According to PET-OMat-S (machine-learned potential), tetragonal Ta2NbRu2Cu [No. 99] (remark: doubtful: it relaxed to a cell whose proportions differ from the given one's by over 8%) has a minimum optical phonon frequency ω_min at the Γ point (imaginary modes negative) of 77.62 cm⁻¹.